Computed values

crystal & case & theory & remark & through-thickness large-signal dielectric constant κ for a ±1 MV/cm field swing & induced out-of-plane polarisation at a field of 1 MV/cm [μC/cm2] & out-of-plane W$_{st}$ at 1 MV/cm [J/cm³] \\
\hline
TiO$_{2}$ (anatase) & (101) film at -3% biaxial strain, space group C2/m, the ideal anatase cell's axes, single domain at 0 K and fixed strain & r2SCAN+rVV10 with PBEsol's Born charges and ε∞ & this method missed its lab check & 63.2 & 5.51 & 2.76 \\